First-principles data

CaMg9Ag3 (C2/m) by r2SCAN → interband ε_2 at 0.5 eV 148, interband ε_2 at 0.75 eV 66, interband ε_2 at 1 eV 36, interband ε_2 at 1.25 eV 22, interband ε_2 at 1.5 eV 16, interband ε_2 at 2 eV 11
WCrNiIr (Pmmm) by r2SCAN → interband ε_2 at 3 eV 28, interband ε_2 at 5 eV 10
ScTiNiCu (F-43m) by r2SCAN → interband ε_2 at 3 eV 12, interband ε_2 at 5 eV 11
YAu2Al5 (Immm) by r2SCAN → interband ε_2 at 0.5 eV 26, interband ε_2 at 0.75 eV 28, interband ε_2 at 1 eV 31, interband ε_2 at 1.25 eV 30, interband ε_2 at 1.5 eV 33, interband ε_2 at 2 eV 34